First-principles data

Q: What does revTPSS give for Bi4Mg4CaBa (Cmmm, No. 65) (remark: doubtful: it includes the strain energy of another functional's geometry)?
A: The energy of mixing from BaMg2Bi2 and CaMg2Bi2 in the I4/mmm structure is 3.876 meV/atom.